Q: What does rev-vdW-DF2 give for W3MoS2Se6 [#156]?
A: The lattice parameter a is 3.268 Å, the cell parameter along the c axis is 25.80 Å, the volumetric mass density is 8.247 g/cm³ and the average distance from each atom to its closest neighbor is 2.503 Å.

Task: estimate the EAM (force field) result for the Ni-Cu compound NiCu [#12] (uniaxial ε_[010] = +2.4%, ε⊥ = 0).
Answer: strain-induced change in total energy 4.616 meV atom⁻¹ and tension-positive uniaxial stress 5.074 GPa